Simulation summary

Formula & System & Method & Remark & Result \\
\hline
bare GaN (10-10) substrate & surface Ga atom (bonded to 3 N, and to O of the adsorbate; 0.1 Å below the adsorbate-free surface's top heavy atom; one of 2 alike) beside reacted H2O2 (split into HO2 (on Ga) and H (on N)), areal coverage of 1.01 per square nanometer & r²SCAN ΔSCF on r²SCAN+rVV10 geometries & its lab check passed, but had no case like this; other products may be lower & gallium 2p3/2 core-electron binding energy shift (ΔCEBE) from the same level in the substrate 0.39 eV; initial-state Ga 2p3/2 chemical shift referenced to the substrate signal 0.18 eV; Ga 2p3/2 final-state shift vs. the substrate line 0.21 eV \\
hydroxylated β-Ga2O3(010), with 5.8 terminal OH and 5.8 bridging OH per nm² & Ga atom (in C4H10GaO3; bonded to 2 C, and to 2 O of the surface) of the adsorbed product of the step O-GaEt2* + O3 → O-GaEt(CH2CH2-OOOH)* (earlier: GaEt3 binds at O-H and loses Et as C2H6), coverage 0.73 per nm² & HSE06 ΔSCF on r²SCAN+rVV10 geometries & its lab check passed, but had no case like this; the product may have lower forms & gallium 2p3/2 core-electron binding energy shift (ΔCEBE) from the same level in the substrate -0.54 eV \\
bare GaAs (110) substrate & surface Ga atom (bonded to 3 As, and to N of the adsorbate; 0.4 Å below the adsorbate-free surface's top heavy atom) beside intact adsorbed N2H4, areal coverage of 0.74 per square nanometer & HSE06 ΔSCF on r²SCAN+rVV10 geometries & its lab check passed, but had no case like this & gallium 2p3/2 core-electron binding energy shift (ΔCEBE) from the same level in the substrate 0.05 eV \\